Calculated properties

MgSi [Pnma, no. 62] by DFT (r2SCAN) → lattice parameter a 8.062 Å, lattice parameter b 3.605 Å, cell parameter along the c axis 5.195 Å, density 2.304 g/cm³, mean nearest-neighbor separation 2.540 Å
Zr3SSe5 [P3m1, no. 156] by r2SCAN+D3(BJ) → lattice parameter a 3.768 Å, cell parameter along the c axis 18.35 Å, density 5.154 g/cm³, mean nearest-neighbor separation 2.661 Å, min. Zr–1NN distance 2.569 Å, longest Zr–X distance (X = first-shell neighbor) 2.701 Å
Ta2Si [I4/mcm, no. 140] by DFT (r2SCAN) → lattice parameter a 6.160 Å, cell parameter along the c axis 5.065 Å, density 13.48 g/cm³, mean nearest-neighbor separation 2.597 Å, mean nearest-neighbour (NN) distance of silicon for a coordination number of 10 2.610 Å; vs measured: a = 6.157, c = 5.039 Å (Al2Cu type, tetragonal), density 13.54 g/cm³ (X-ray)
Ge2BiSbSe5 [Cm, no. 8], +1% strain applied along the [100] axis by DFT (r2SCAN) → lattice parameter a 12.98 Å, lattice parameter b 5.749 Å, cell parameter along the c axis 9.137 Å, density 5.789 g/cm³, mean nearest-neighbor separation 2.610 Å, min. Se–1NN distance 2.488 Å
Ba2YPdO6 [Fm-3m, no. 225] by DFT (r2SCAN) → lattice parameter a 8.347 Å, density 6.465 g/cm³, mean nearest-neighbor separation 2.192 Å
CaCrO4 [I41/amd] by DFT (PBEsol) → lattice parameter a 7.226 Å, cell parameter along the c axis 6.222 Å, density 3.191 g/cm³, mean nearest-neighbor separation 1.767 Å, min. Cr–1NN distance 1.645 Å, longest Cr–X distance (X = first-shell neighbor) 1.645 Å; vs measured: a = 7.25, c = 6.34 Å (ZrSiO4 type), density 3.12 g/cm³
CaAg2Te2 [P-3m1, no. 164] by DFT (r2SCAN) → lattice parameter a 4.585 Å, cell parameter along the c axis 7.587 Å, density 6.143 g/cm³, mean nearest-neighbor separation 2.915 Å
GdSiO [C2/m, no. 12] by DFT (PBEsol) → lattice parameter a 6.573 Å, lattice parameter b 3.799 Å, cell parameter along the c axis 8.620 Å, density 6.424 g/cm³, mean nearest-neighbor separation 2.306 Å, conventional unit-cell parameter β 104.7 °
Cd2Zn3S5 [R3m, no. 160] by DFT (r2SCAN) → lattice parameter a 3.929 Å, cell parameter along the c axis 48.89 Å, density 4.430 g/cm³, mean nearest-neighbor separation 2.385 Å
orthorhombic WO3 [Pbcn, no. 60], P = 3 GPa by hybrid DFT (HSE06) → lattice parameter a 7.351 Å, lattice parameter b 7.644 Å, cell parameter along the c axis 7.433 Å, density 7.374 g/cm³, relative volume change -5.445 %; vs measured: WO3 (rhombic, Pbcn) at ambient pressure: density 7.16 g/cm³
ZnO [R3m, no. 160] by DFT (r2SCAN) → lattice parameter a 3.236 Å, cell parameter along the c axis 23.58 Å, density 5.686 g/cm³, mean nearest-neighbor separation 1.976 Å, min. Zn–1NN distance 1.975 Å, longest Zn–X distance (X = first-shell neighbor) 1.981 Å; vs measured: ZnO (P63mc): density 5.61 g/cm³ (theoretical density)
Ca3ZnAl3Sn2 [P-62m, no. 189] by DFT (r2SCAN) → lattice parameter a 7.313 Å, cell parameter along the c axis 4.512 Å, density 4.005 g/cm³, mean nearest-neighbor separation 2.886 Å